Calculated properties

Crystal	Theory	Remark	Result
non-crystalline Fe0.67B0.21W0.12	r2SCAN	a learned potential made the glass	mass density 9.353 g cm⁻³; ⟨CN⟩ 12.1; avg. bond length 2.496 Å; ΔE_form 0.0876 eV atom⁻¹
non-crystalline Ta0.4Cu0.26Hf0.18Ti0.16	r2SCAN	a learned potential made the glass	mass density 12.45 g cm⁻³; ⟨CN⟩ 12.4; avg. bond length 2.901 Å; ΔE_form 0.104 eV atom⁻¹
Si0.55K0.3Na0.15O1.33 glass	r2SCAN with HSE06's shift	a learned potential made the glass	calculated Tauc optical gap 5.59 eV; n(633 nm) 1.495
amorphous Bi64Pb36 oxide	r2SCAN+rVV10	a learned potential made the glass	mass density 8.244 g cm⁻³; modulus of elasticity 31.8 GPa; average number of nearest neighbors per cation 4.43; avg. bond length 2.269 Å; ΔE_form -1.23 eV atom⁻¹
Te0.76Ge0.18Si0.06 glass	HSE06	a learned potential made the glass	calculated bandgap energy with band tails omitted 1.27 eV
amorphous Si94Al6 oxynitride with 28% N	r2SCAN+rVV10	a learned potential made the glass	mass density 2.498 g cm⁻³; modulus of elasticity 111 GPa; average number of nearest neighbors per cation 3.98; avg. bond length 1.669 Å; ΔE_form -2.34 eV atom⁻¹
amorphous Ge23Si17Se60	r2SCAN+rVV10	a learned potential made the glass	mass density 4.019 g cm⁻³; modulus of elasticity 20.1 GPa; ⟨CN⟩ 2.77; avg. bond length 2.403 Å; ΔE_form -0.279 eV atom⁻¹
amorphous Ta44Si36La20 oxide	r2SCAN	a learned potential made the glass	calculated band gap Eg including band-tail states 3.96 eV
Se0.33Ge0.25Te0.22Sb0.2 glass	r2SCAN with HSE06's shift	a learned potential made the glass	n(1550 nm) 3.833
C0.65B0.18N0.17 glass (2.935 g/cm3)	r2SCAN+rVV10	a learned potential made the glass	modulus of elasticity 503 GPa; ⟨CN⟩ 3.43; avg. bond length 1.494 Å; ΔE_form 0.245 eV atom⁻¹; hydrostatic pressure 15 GPa
silicon-carbon-nitrogen-hydrogen glass (20 at.% Si, 11 at.% C, 27 at.% N and 42 at.% H, 1.879 g/cm3)	r2SCAN	a learned potential made the glass	DC dielectric constant 4.86
amorphous Si71B17Ba12 oxynitride with 50% N	r2SCAN	a learned potential made the glass	DC dielectric constant 7.15
amorphous Ta50Bi39Ti11 oxide	r2SCAN+rVV10	a learned potential made the glass	mass density 8.018 g cm⁻³; modulus of elasticity 75.8 GPa; average number of nearest neighbors per cation 5.78; avg. bond length 2.123 Å; ΔE_form -2.54 eV atom⁻¹
amorphous Si56La36Al8 oxide	r2SCAN+rVV10	a learned potential made the glass	mass density 4.087 g cm⁻³; modulus of elasticity 80.2 GPa; average number of nearest neighbors per cation 5.24; avg. bond length 2.091 Å; ΔE_form -3.31 eV atom⁻¹
As0.41Te0.32Ge0.27 glass	r2SCAN+rVV10	a learned potential made the glass	mass density 5.143 g cm⁻³; modulus of elasticity 27.6 GPa; ⟨CN⟩ 2.98; avg. bond length 2.560 Å; ΔE_form 0.0865 eV atom⁻¹
silicon-carbon-nitrogen-hydrogen glass (17 at.% Si, 19 at.% C, 18 at.% N and 46 at.% H, 2.296 g/cm3)	r2SCAN+rVV10	a learned potential made the glass	modulus of elasticity 148 GPa; ⟨CN⟩ 3.66; avg. bond length 1.731 Å; ΔE_form -0.384 eV atom⁻¹; hydrostatic pressure 8.7 GPa
Ti0.5La0.29Hf0.21O1.86 glass	r2SCAN	a learned potential made the glass	DC dielectric constant 26.5
amorphous Si61C27H12 at 2.394 g/cm³	r2SCAN+rVV10	a learned potential made the glass	modulus of elasticity 142 GPa; avg. bond length 2.096 Å; ΔE_form 0.223 eV atom⁻¹; hydrostatic pressure -1.4 GPa
silicon aluminum yttrium oxynitride glass (Al/(Si+Al+Y) = 0.3, Y/(Si+Al+Y) = 0.05, N/(N+O) = 0.62)	r2SCAN with HSE06's shift	a learned potential made the glass	calculated Tauc optical gap 4.98 eV; n(633 nm) 1.903
C glass (2.484 g/cm3)	r2SCAN+rVV10	a learned potential made the glass	modulus of elasticity 355 GPa; ⟨CN⟩ 3.17; avg. bond length 1.449 Å; ΔE_form 0.602 eV atom⁻¹; hydrostatic pressure 3.5 GPa
amorphous Si83P17 oxide	r2SCAN	a learned potential made the glass	DC dielectric constant 4.08
silicon aluminum calcium oxynitride glass (Al/(Si+Al+Ca) = 0.33, Ca/(Si+Al+Ca) = 0.17, N/(N+O) = 0.3)	r2SCAN+rVV10	a learned potential made the glass	mass density 2.835 g cm⁻³; modulus of elasticity 123 GPa; average number of nearest neighbors per cation 4.44; avg. bond length 1.905 Å; ΔE_form -2.52 eV atom⁻¹
amorphous Si oxynitride with 78% N	r2SCAN with HSE06's shift	a learned potential made the glass	calculated Tauc optical gap 4.70 eV; n(633 nm) 1.918
amorphous Zn50Si25W20Ge5 oxide	r2SCAN with HSE06's shift	a learned potential made the glass	calculated Tauc optical gap 4.27 eV; n(633 nm) 1.812